Calculated properties

P segregated at the Σ7 (321)[-111] symmetric tilt grain boundary in fcc Rh, substituting for Rh 0.5 Å from the boundary plane, one solute atom per 0.81 nm² | r²SCAN (remark: this method missed its lab check) | energy of the segregated solute minus that of the solute on a substitutional site in bulk Rh: -1.64 eV